Calculated properties

Compound & Symmetry & System & Method & Result \\
\hline
rock-salt HfC & Fm-3m & Ga substituting for Hf, 1 in 16 & AM05 & density of states N(E) averaged over approximately E$_{F}$ ± 0.4 eV 0.213 states/eV per atom \\
Ca$_{2}$Rh$_{4}$InSb$_{3}$ (calcium rhodium indium antimonide) & P-4m2 & neutral $\mathrm{v_{Sb}}$ defect (4-fold site), 30-atom supercell & r2SCAN+SOC & density of states N(E) averaged over approximately E$_{F}$ ± 0.4 eV 0.565 states/eV per atom \\
TiAl3-type Pd3In & I4/mmm & Y substituting for In, 12.5% Y & mBEEF & density of states N(E) averaged over approximately E$_{F}$ ± 0.4 eV 0.546 states/eV per atom \\
La$_{2}$Co$_{3}$NiSi$_{4}$ (lanthanum cobalt nickel silicide) & C222 & $\mathrm{Zn_{Co}}$ defect (site 1 of 3), substituted fraction x = 1/9 & r2SCAN meta-GGA & cell length a 5.767 Å; b 5.772 Å; unit-cell edge length c 9.872 Å; average bond length at the dopant site (4 nearest neighbors) 2.460 Å; relative change in volume per atom 1.059 % \\